crystal & symmetry & case & functional & result \\
\hline
ordered Sn$_{0.5}$Ge$_{0.5}$Te & R3m, no. 160 & temperature: 300 & r2SCAN+rVV10 & r2SCAN BTE lattice thermal conductivity along c at 300 K 0.61 W/mK \\
As$_{2}$TeSe$_{2}$ & C2/m, no. 12 & - & r2SCAN+rVV10 & net magnetization 0.00 μB/atom \\
potassium ruthenium oxide (KRuO$_{3}$) & P6$_{3}$/mmc, no. 194 & - & r2SCAN & minimum optical phonon frequency at q = 0 73 1/cm \\
Tl$_{2}$LaSbS$_{4}$ & C2, no. 5 & - & DD-RSH-CAM with spin-orbit coupling & calculated minimum direct energy gap less the fundamental gap with the dielectric-dependent range-separated hybrid DD-RSH-CAM 0.09 eV \\
Cu$_{11}$Zn$_{3}$GeS$_{15}$ & Cm, no. 8 & - & r2SCAN & volume per atom 17.9 Å³/atom \\
lithium palladium copper hydride (Li$_{3}$Pd$_{2}$CuH$_{9}$) & P$\bar{3}$m1, no. 164 & - & PBEsol with the coupling to phonons & Sommerfeld constant γ 6.21 mJ/(mol K²) \\
calcium hafnium boride (CaHf$_{3}$B$_{8}$) & P6/mmm, no. 191 & (0001) slab & r2SCAN & vacuum work function 3.10 eV \\
calcium iridium oxide (Ca$_{5}$Ir$_{3}$O$_{12}$) & P$\bar{6}$2m, no. 189 & - & r2SCAN & mass density 6.57 g/cm3; formation energy ΔE$_{cp}$ relative to the most competing phases -27 meV/atom; cohesion energy 5.45 eV per atom; total DOS at the Fermi energy 0.15 per eV per atom \\
BaSrScGaO5 & C2 & temperature: 300 & HSE06 & phonon thermal conductivity κ$_{ph}$ at 300 K in the best heat-conducting direction, calculated with HSE06 3.00 W/mK; κ$_{L}$,avg (300 K, isotopically pure, BTE, HSE06) 2.70 W/mK; τ$_{4ph}$⁻¹/τ$_{tot}$⁻¹ for heat-carrying phonons at T = 300 K (HSE06, Boltzmann equation) 6.6 %; Λ at κ$_{cum}$/κ$_{L}$ = 0.5 (HSE06 phonon BTE, 300 K) 48.3 nm; lattice thermal conductivity κ$_{a}$ at 300 K (Boltzmann transport, HSE06 hybrid functional) 2.76 W/mK; b-axis lattice thermal conductivity at 300 K (HSE06, phonon BTE) 3.00 W/mK \\
Lu$_{2}$CO & P4/mmm, no. 123 & - & r2SCAN & volume per atom 13.8 Å³/atom \\
YZr2N3 & I4/mmm & - & r2SCAN & E$_{form}$ -1.92 eV per atom \\
cesium bismuth vanadium oxide (Cs$_{2}$BiVO$_{6}$) & Pnma, no. 62 & temperature: 900, bands: hse06, carriers: electrons, doping: 19 & AMSET without the carriers' screening of phonons (r2SCAN's bands fitted to HSE06's, with spin-orbit coupling) & thermoelectric power from AMSET for 10¹⁹ electrons/cm³ at 900 K -516 μV K⁻¹; peak n-type thermoelectric power factor S²σ at 900 K from AMSET 1.8 μW/(cm K²); AMSET power factor at 900 K and optimal electron doping along the most favourable axis 5.4 μW/(cm K²); AMSET peak σS² along the most favourable axis divided by σS² along the least favourable axis at equal n-type doping and 900 K 639.0; peak dimensionless figure of merit for electron carriers at 900 K with an assumed phonon thermal conductivity κ$_{ph}$ 0.15 \\